crystal & space group & system & method & result \\
\hline
Hg2Zn5S6Te & R3m & +2% biaxial strain in the (0001) plane & DFT-LDA & strain energy 5.944 meV atom⁻¹; average in-plane stress (σ_xx + σ_yy)/2 (tensile > 0) 2.154 GPa \\
CoCu3Al3 & R3m & -1.2% biaxial strain in the (0001) plane & MACE-MPA-0 (machine-learned potential) & strain energy 2.572 meV atom⁻¹; average in-plane stress (σ_xx + σ_yy)/2 (tensile > 0) -2.736 GPa \\
In4Ga4SSe7 & P3m1 & +1.5% biaxial strain in the (0001) plane & PBE+D3(BJ) & strain energy 3.036 meV atom⁻¹; average in-plane stress (σ_xx + σ_yy)/2 (tensile > 0) 1.304 GPa \\
LaY2ScO6 & R3 & -2% uniaxial strain along [11-20] & DFT-LDA & strain energy 3.311 meV atom⁻¹; stress along the uniaxial loading direction (positive for tension) -3.830 GPa \\
CsRbSnI6 & F-43m & +1.5% uniaxial strain along [111] & PBEsol+D3(BJ) & strain energy 0.768 meV atom⁻¹; stress along the uniaxial loading direction (positive for tension) 0.425 GPa \\
ordered In0.4Al0.6N & R-3m & +2.4% biaxial strain in the (0001) plane & PET-OMAD-S (machine-learned potential) & strain energy 19.18 meV atom⁻¹; average in-plane stress (σ_xx + σ_yy)/2 (tensile > 0) 12.19 GPa \\
AgCuSe & P4/nmm & +0.5% uniaxial strain along [110] & GGA-PBEsol & strain energy 0.033 meV atom⁻¹; stress along the uniaxial loading direction (positive for tension) 0.130 GPa \\
CsCl-type PdIn & - & -1.5% uniaxial strain along [001] & PET-MAD-S 1.6 (machine-learned potential) & strain energy 0.367 meV atom⁻¹; stress along the uniaxial loading direction (positive for tension) -0.446 GPa \\
Pb4SnSe5 & I4/mmm & +3% biaxial strain in the (001) plane & GGA-PBEsol & strain energy 20.29 meV atom⁻¹; average in-plane stress (σ_xx + σ_yy)/2 (tensile > 0) 3.590 GPa \\
CdSn3O4 & - & sheet, +2% uniaxial strain in its plane, at right angles to a shortest lattice vector & DFT-LDA & strain energy 3.128 meV atom⁻¹; 2D uniaxial stress σ (positive in tension) 1.269 N/m \\
Rb2Pd3Se4 & Fddd & +1% uniaxial strain along [010] & GGA-PBEsol & strain energy 0.224 meV atom⁻¹; stress along the uniaxial loading direction (positive for tension) 0.288 GPa \\
H4MgCdO4 & - & sheet, +4% biaxial strain in its plane & r2SCAN meta-GGA & strain energy 13.80 meV atom⁻¹; average in-plane stress (tensile positive) 2.937 N/m \\